| crystal | space group | case | method | remark | ¹⁷O isotropic hyperfine coupling constant [MHz] | A_dip(¹⁷O) (A∥ = A_iso + 2A_dip) [MHz] |
|---|---|---|---|---|---|---|
| α-quartz silica | No. 154 | Ir substitutional on Si, charge +2, spin 1/2, about C2 symmetry, nucleus: O with 1 Si at 1.74 Å and 1 Ir at 1.80 Å, 1.8 Å from the atom with the most spin, mean of 2 alike | r2SCAN on HSE06 geometries | in a test radical the isotropic part was over 25% off the all-electron value | -17.2 | -25.8 |
| monoclinic hafnium oxide | No. 14 | Ti substitutional on Hf, charge -1, spin 1/2, about C1 symmetry, nucleus: O with 2 Hf at 2.00 to 2.09 Å and 1 Ti at 2.05 Å, 2.05 Å from the atom with the most spin | r2SCAN on HSE06 geometries | in a test radical the isotropic part was over 25% off the all-electron value | 2.29 | -1.94 |